[r²SCAN+U] Sr3Mn2O8 (R-3m): total magnetic moment per atom = 0.00 Bohr magnetons per atom
[r2SCAN meta-GGA] orthorhombic In₄PtBa (Cmcm, no. 63): imaginary dielectric function ε2 (interband only) at 0.5 eV = 87, imaginary dielectric function ε2 (interband only) at 0.75 eV = 58, imaginary dielectric function ε2 (interband only) at 1 eV = 42, imaginary dielectric function ε2 (interband only) at 1.25 eV = 37, imaginary dielectric function ε2 (interband only) at 1.5 eV = 30, imaginary dielectric function ε2 (interband only) at 2 eV = 17
[r²SCAN+rVV10] orthorhombic SnCsPS₄ (Pnma, no. 62): stiffness coefficient c11 = 36.2 GPa, stiffness coefficient c12 = 15.3 GPa, stiffness coefficient c13 = 8.3 GPa, stiffness coefficient c22 = 60.1 GPa, stiffness coefficient c23 = 5.1 GPa, stiffness coefficient c33 = 36.4 GPa
[r2SCAN meta-GGA] orthorhombic PtCo₃ (Imm2, no. 44): DOS at EF with SOC = 0.79 per eV per atom, cohesion energy calculated with SO coupling = 4.79 eV atom⁻¹
[r2SCAN meta-GGA] trigonal TaTiInO₆ (P-31c, no. 163): E_form = -2.82 eV atom⁻¹
[r²SCAN shifted to the HSE06 gap] KNa2AlO3 (Pnma): static index of refraction (electronic only) = 1.59, electronic contribution to the dielectric constant = 2.51, 589 nm refractive index = 1.60, double refraction at long wavelengths = 0.014, refractive-index anisotropy at 589 nm = 0.016, Abbe no. = 44
[GW (G₀W₀@r²SCAN)] brownmillerite Sr2In2O5 (Ima2): calculated electronic band gap = 2.84 eV
[r2SCAN meta-GGA] orthorhombic Ga₉Ni₂Ca₃ (Immm, no. 71): cell volume per atom = 17.6 Å3/atom
[r2SCAN meta-GGA] cubic GaRhNb₆ (Pm-3, no. 200): bulk modulus K = 192 GPa
[r2SCAN meta-GGA] triclinic PbRbO₂ (P-1, no. 2): Rb 4p PDOS per atom integrated over occupied states = 5.9, mean energy of the filled rubidium 4p states measured from the valence band edge = -9.75 eV, Pb 6s PDOS per atom integrated over occupied states = 1.3, mean energy of the filled lead 6s states measured from the valence band edge = -6.27 eV, Pb 6p PDOS per atom integrated over occupied states = 1.1, mean energy of the filled lead 6p states measured from the valence band edge = -2.34 eV
[r²SCAN+U] triclinic NiW₃P₆O₂₄ (P1, no. 1): conduction-band density-of-states effective mass = 4.5 m0, effective DOS Nc (T = 300 K) = 2.4e+20 cm⁻³, spacing of the two lowest conduction bands in the spin channel of the CBM = 0.01 eV, separation between the spin-up and spin-down conduction band minima = 0.11 eV, hole effective mass mh* = 33 m0, hole DOS effective mass = 7.4 m0
[r2SCAN meta-GGA] tetragonal SnMg₄Ba₂Ge₃ (P-4m2, no. 115): Ge 4s PDOS per atom integrated over occupied states = 1.7, centre of gravity of the occupied Ge 4s states with respect to the Fermi energy = -8.04 eV, Ge 4p PDOS per atom integrated over occupied states = 4.1, centre of gravity of the occupied Ge 4p states with respect to the Fermi energy = -1.82 eV